Calculated properties

We ran r2SCAN on zinc-blende InSb (F-43m) and found that its theoretical Vickers hardness (H_v, empirical model) is 3.345 GPa, its v_L (polycrystal) is 3.592 km s⁻¹, its transverse wave speed c_T in a polycrystalline solid is 1.994 km s⁻¹ and its θ_D from elastic constants is 201.7 K. Experiment gives InSb (F-43m) a Knoop hardness of 220 kgf/mm² (25 g load, orientation-dependent), a longitudinal speed of sound of 3.4 km/s, a transverse speed of sound of 1.91 km/s (293 K) and a Debye temperature of 203 K. We ran r2SCAN on In₃Ga₂P₃As₂ (Imm2, #44) (+1.5% biaxial strain parallel to (010)) and found that its electron effective mass m* is 0.05 m_0.